Computed values

Task: estimate the RPBE//r²SCAN+rVV10 result for the reaction Ga(CH3)2* + H* → GaCH3* + CH4(g) (elimination from an adsorbed fragment; the group's CH3 leaves with the other site's H) at the two atoms of one dimer (Ge-Ga(CH3)2 and Ge-H) on otherwise H-covered Ge(001)-2×1 (2.56 nm² cell) (remark: not checked against measurements).
Answer: energy barrier 1.77 eV and reverse activation energy from the adsorbed products 1.45 eV

Task: estimate the rev-vdW-DF2//r²SCAN+rVV10 result for the etch step CH3F(g) → CH3 (on 1 O) + F (on 2 Sr), with the surface's Ti-O parted (CH3F breaking its C-F bond) on tetragonal SrTiO3(001) exposing a bare SrO surface plane (1.21 nm² cell) (remark: not checked against measurements).
Answer: activation energy from the adsorbed state 1.71 eV, relative energy of the transition state, with the separated reactants as zero 1.34 eV and activation energy of the reverse reaction 2.95 eV

Q: What does rev-vdW-DF2//r²SCAN+rVV10 give for the reaction Et* → CH2=CH2* + H* (ligand's decomposition on a metal; following C2H6 → Et* + H) on clean (110) surface of Ta (1.23 nm² cell)?
A: The energy barrier is 0.30 eV and the activation energy of the reverse reaction is 0.77 eV.

Task: estimate the HSE06-D3(BJ)//r²SCAN+rVV10 result for the etch step (*N)2SiCl2 + HCl(g) → (*N)SiCl3 + *NH (HCl breaking the Si-N back bond; once the site has reacted with 1 HCl; the site also has a dative bond to *NH2) on β-Si3N4(0001) (Cl: 6.0 nm⁻², NH: 6.0 nm⁻²) (1.50 nm² cell) (remark: r2SCAN+rVV10 missed its lab check on barriers; a barrierless path may exist; a higher saddle may lie on the way; includes the relief of any strain from the step before; other bonds change too; the saddle covers only a later part of the step).
Answer: Ea from the start of the path 4.14 eV and transition-state energy minus the sum of the isolated reactant energies 2.02 eV

Q: What does HSE06-D3(BJ)//r²SCAN+rVV10 give for the ligand transfer O* + POCl3 → O-POCl2* + Cl*, which hands Cl to a top Si atom (originally bonded to 4 O) on amorphous SiO2 with 1.4 free OH per nm² (1.45 nm² cell) (remark: not checked against measurements; a lower path may exist; one patch of a glass that a learned potential made; the site is in a strained three-membered ring; the surface is metastable, as it has a lower form)?
A: The activation energy from the adsorbed state is 2.38 eV, the relative energy of the transition state, with the separated reactants as zero is 1.41 eV, the activation energy of the reverse reaction is 3.57 eV and the overall activation energy, taken as the largest climb from any state to a later one is 2.38 eV.

Task: estimate the HSE06-D3(BJ)//r²SCAN+rVV10 result for the ligand transfer F* + SiHCl(CH3)2 → H* + SiFCl(CH3)2, which hands H to a top In atom (originally bonded to 3 O and 3 F) on F-terminated bixbyite In2O3(111) (3.4 F nm⁻²) (1.78 nm² cell) (remark: r2SCAN+rVV10 missed its lab check on barriers; the reagent may bind far more strongly at the surface's O).
Answer: activation energy from the adsorbed state 0.89 eV and effective barrier including desorption, defined as the largest rise from any state to a later state 0.89 eV

Q: What does HSE06-D3(BJ)//r²SCAN+rVV10 with a ωB97M-V cluster correction give for the reaction C2H4(g) → C2H4* (addition to dangling bonds; one C atom bonds to each site) at the two atoms of the upper terrace's last dimer (bare Si and bare Si) on Si(001)-(2×1):H surface with SB steps of the rebonded type, bare only at the reaction site (4.73 nm² cell) (remark: r2SCAN+rVV10 missed its lab check on barriers)?
A: The activation energy from the adsorbed state is 0.11 eV, the ΔE‡ measured from the infinitely separated reactants is -0.39 eV and the activation energy of the reverse reaction is 2.05 eV.

Q: What does HSE06-D3(BJ)//r²SCAN+rVV10 give for the etch step CF4(g) → CF3 (on 1 O) + F (on 1 Sn) (CF4 breaking its C-F bond) on bare rutile SnO2(110) (1.29 nm² cell) (remark: not checked against measurements; sensitive to the slab's thickness)?
A: The activation energy from the adsorbed state is 2.11 eV, the transition-state energy minus the sum of the isolated reactant energies is 1.78 eV, the reverse barrier height is 3.67 eV and the effective barrier (largest energy rise from an earlier to a later state along the pathway) is 2.11 eV.

Task: estimate the HSE06-D3(BJ)//r²SCAN+rVV10 result for the reaction OH* + AcOH → OAc* + H2O (surface group's replacement) on OH-functionalized amorphous InGaZnO4 (6.9 groups/nm²) (1.16 nm² cell) (remark: not checked against measurements; one patch of a glass that a learned potential made).
Answer: activation energy from the adsorbed state 0.03 eV, energy of the activated complex with the isolated reactants taken as zero -1.20 eV, reverse activation energy relative to the adsorbed products -0.02 eV and overall barrier for reaction and desorption, taken as the largest uphill energy difference from any earlier to any later state 0.69 eV

Q: What does RPBE//r²SCAN+rVV10 give for the reaction O-Ti(OiPr)3* → O-Ti(OH)(OiPr)2* + MeCH=CH2 (alkene elimination; following O-H* + Ti(OiPr)4 → O-Ti(OiPr)3* + iPrOH; the grafted Ti is bonded to one O and one OH of the surface) on hydroxylated anatase TiO2(001), OH_t density = 4.7 nm⁻² (t = terminal) (1.28 nm² cell) (remark: not checked against measurements; the forward barrier counts from a state in which a bond has already changed)?
A: The transition-state energy relative to an intermediate is 1.86 eV and the reverse activation energy from the adsorbed products is 0.95 eV.

Q: What does RPBE//r²SCAN+rVV10 give for the etch step CHF3(g) → CF2 (on 1 C and 1 Si) + F (on 1 Si) + H (on 1 C) (CHF3 breaking its C-F bond) on bare (11-20) face of 4H-SiC (1.07 nm² cell) (remark: not checked against measurements; other bonds change too)?
A: The activation energy from the adsorbed state is 0.25 eV, the relative energy of the transition state, with the separated reactants as zero is 0.40 eV, the activation energy of the reverse reaction is 2.62 eV and the overall activation energy, taken as the largest climb from any state to a later one is 0.40 eV.

Q: What does HSE06-D3(BJ)//r²SCAN+rVV10 give for the reaction H2Se(g) → SeH* + H* (dissociative adsorption) at the two atoms of one dimer (bare As and bare As) on clean (001) surface of GaAs in the c(4×4)β structure (the dimer is the middle one of its block, 1.28 nm² cell) (remark: r2SCAN+rVV10 missed its lab check on barriers)?
A: The activation energy from the adsorbed state is 1.12 eV, the ΔE‡ measured from the infinitely separated reactants is 0.79 eV, the activation energy of the reverse reaction is 0.27 eV and the overall reaction barrier, maximum energy rise from any state to a subsequent state is 1.12 eV.

Q: What does HSE06-D3(BJ)//r²SCAN+rVV10 give for the reaction PH3(g) → PH2* + H* (dissociative adsorption; PH2 goes to the Ga atom and H to the N atom) at two bonded surface atoms (bare Ga and bare N) on clean GaAs(110) (1.35 nm² cell) (remark: r2SCAN+rVV10 missed its lab check on barriers)?
A: The activation energy from the adsorbed state is 1.02 eV, the ΔE‡ measured from the infinitely separated reactants is 0.07 eV and the activation energy of the reverse reaction is 1.86 eV.

Task: estimate the rev-vdW-DF2//r²SCAN+rVV10 result for the etch step (*GeH)(*Si)2Si(OH) + H2O(g) → (*Si)2Si(OH)2 + *GeH2 (H2O breaking the Si-Ge dimer bond) on Si0.5Ge0.5(100) with mixed Si-OH/Ge-H dimer termination, on alternate sides of the row (at a site where one Si atom starts bonded to O at 1.66, Si at 2.35, Si at 2.37, Ge at 2.47 Å, 1.22 nm² cell) (remark: r2SCAN+rVV10 missed its lab check on barriers; one random arrangement of the alloy).
Answer: activation energy from the adsorbed state 1.26 eV, relative energy of the transition state, with the separated reactants as zero 0.67 eV and activation energy of the reverse reaction 1.59 eV

Q: What does RPBE//r²SCAN+rVV10 give for the etch step (*O)Si(OH)3 + H2O(g) + H2O(g) → *OH + H2O(g) + Si(OH)4(g) (H2O breaking the last Si-O back bond, with a second H2O as the proton's relay; once the site has reacted with 2 H2O) on amorphous Si2N2O with 1.7 NH2, 3.4 OH and 3.4 NH per nm² (at the Si that starts bonded to O at 1.62, O at 1.63, O at 1.63 and O at 1.68 Å, whose 1.68 Å bond breaks, 1.18 nm² cell) (remark: r2SCAN+rVV10 missed its lab check on barriers; a higher saddle may lie on the way; its edge-sharing tetrahedra may be unusually reactive; one patch of a glass that a learned potential made; one site of one small amorphous model; the saddle covers only a later part of the step; the surface is metastable, as it has a lower form)?
A: The activation energy from the adsorbed state is 1.55 eV and the transition-state energy minus the sum of the isolated reactant energies is 0.86 eV.

Q: What does HSE06-D3(BJ)//r²SCAN+rVV10 give for the reaction OH* + MeOH → OMe* + H2O (surface group's replacement) on La2O3 (0001) (hexagonal, hydroxylated, 10.0 OH/nm²) (1.20 nm² cell) (remark: not checked against measurements; a higher saddle may lie on the way; the barrier may be largely the molecule's release from another site; the saddle covers only part of the step)?
A: The activation energy from the adsorbed state is 0.69 eV, the ΔE‡ measured from the infinitely separated reactants is -0.39 eV, the reverse activation energy from the adsorbed products is 0.11 eV and the energetic span of the reaction path, desorption included (largest rise from any state to a later one) is 0.95 eV.